Formula & Case & Functional & new bromine–silicon bond length in the product [angstrom] \\
\hline
α-cristobalite SiO$_2$(101) with an F coverage of 4.9 nm⁻² & ligand transfer F* + BBr3 → Br* + BFBr2, which hands Br to a top Si atom (originally bonded to 3 O and 1 F), 1.63 nm² cell & r²SCAN+rVV10 & 2.17 \\